First-principles data

reaction SiF* + H* → HF* + Si* on Rh(100) | RPBE//rev-vdW-DF2 | activation barrier from the separately adsorbed reactants 2.15 eV
reaction BF* + H* → HF* + B* on Ir(100) | RPBE//rev-vdW-DF2 | activation barrier from the separately adsorbed reactants 1.95 eV